gaseous AsH by ωB97M-V//PBE0-D3(BJ) -> spin multiplicity of the ground state 3
gaseous WBr3 by ωB97M-V//PBE0-D3(BJ) -> spin multiplicity of the ground state 4
gaseous FeO2⁺, rearranged, cation of: iron dioxide by ωB97M-V//ωB97X-D3(BJ) (remark: spin-contaminated; lacks the spin-orbit correction) -> ground-state multiplicity 4
gaseous Co(SiH3)⁺, cation of: (silyl)cobalt by ωB97M-V//ωB97X-D3(BJ) -> ground-state multiplicity 4
gaseous VO(OH)2⁻, anion of: dihydroxooxovanadium by ωB97M-V//ωB97X-D3(BJ) -> ground-state multiplicity 3
gaseous Ni(OAc)2⁻, anion of: bis(acetato)nickel by ωB97M-V//ωB97X-D3(BJ) -> ground-state multiplicity 2
gaseous Rh(EtCp)(CO) by ωB97M-V//ωB97X-D3(BJ) -> ground-state multiplicity 1
gaseous IrHF3, name: trifluorohydridoiridium by ωB97M-V//ωB97X-D3(BJ) -> ground-state multiplicity 2
gaseous Ru(cod)(CO)2⁺, cation of: dicarbonyl(1,5-cyclooctadiene)ruthenium by ωB97M-V//ωB97X-D3(BJ) -> ground-state multiplicity 2
gaseous Mo(allyl)(CO)⁺, cation of: (allyl)(carbonyl)molybdenum by ωB97M-V//ωB97X-D3(BJ) (remark: a ground state's spin is unsure) -> ground-state multiplicity 5
gaseous WBr2, name: tungsten dibromide by ωB97M-V//ωB97X-D3(BJ) -> ground-state multiplicity 5
gaseous MoH(CO)⁻, anion of: carbonylhydridomolybdenum by ωB97M-V//ωB97X-D3(BJ) (remark: a ground state's spin is unsure) -> ground-state multiplicity 5
gaseous TiCl2(NMe2)⁻, anion of: dichloro(dimethylamido)titanium by ωB97M-V//ωB97X-D3(BJ) -> ground-state multiplicity 3
gaseous MoOF⁻, anion of: fluorooxomolybdenum by ωB97M-V//ωB97X-D3(BJ) -> ground-state multiplicity 3
gaseous CdF by ωB97M-V//PBE0-D3(BJ) -> spin multiplicity of the ground state 2
gaseous Mo(cyclo[C(CHCH3)CHCHCHCHCH])(PhEt), PhEt: ethylbenzene by ωB97M-V//ωB97X-D3(BJ) -> ground-state multiplicity 2